Computed values

Calculations on ordered AlTe0.5S0.5 (No. 12) with LDA (VWN) (remark: doubtful: it includes the strain energy of another functional's geometry) yield an AlTe–AlS mixing energy (P-3m1 endmembers as reference) of 34.76 meV/atom.